HSE06@PBE run on hafnium zirconium oxide (HfZrO₄) (space group P4̄m2), neutral V_{Hf} defect, 24-atom cell finished: theoretical widest gap near the Fermi level = 3.208 eV, theoretical gap between filled and empty levels = 1.433 eV, net spin moment of the cell = 4 μB, largest spin moment on one atom = 0.409 μB
PBEsol run on potassium copper sulfide (KCu₄S₃) (space group P4/mmm), neutral V_{K} defect, 32-atom cell finished: density of states within about 0.4 eV of the Fermi level = 0.557 states/eV per atom
r2SCAN run on zirconium titanium silicide (ZrTi₃Si₈) (space group Amm2), neutral V_{Si} defect (next to 6 Si, 4 Ti and 2 Zr), 36-atom cell finished: mean outward shift of the defect site's first shell of neighbours = -0.031 Å, largest shift of a host atom = 0.215 Å
PET-MAD-S 1.6 (machine-learned potential) run on yttrium scandium indium nitride (YSc₂In₂N₅) (space group Imm2), (010) surface, 6.9 Å film finished: surface energy = 1.12 J/m2
r2SCAN run on tin germanide (SnGe) (space group Pmma), neutral Sn_{Ge} defect, 32-atom cell finished: density of states within about 0.4 eV of the Fermi level = 0.072 states/eV per atom
rSCAN run on cubic diamond (C) finished: longitudinal speed of sound in a polycrystal = 18.34 km/s, transverse speed of sound in a polycrystal = 12.49 km/s, elastic Debye temperature = 2279 K; vs experiment: longitudinal speed of sound = 18 km/s (diamond, 293 K), transverse speed of sound = 12.31 km/s (cubic, 298 K, quasi-isotropic), Debye temperature = 1860 K (diamond, approximate value)
PBEsol run on hafnium vanadium oxide (HfV₃O₈) (space group Pmmm) finished: volume = 10.4 Å³/atom
PBE run on lutetium fluoride (LuF₃) (space group P3̄m1), (101̄0) surface, 13.4 Å film finished: mean distance to the nearest neighbour = 2.159 Å, distance between the film's outermost nuclei = 12.14 Å, shortest distance between two atoms = 2.118 Å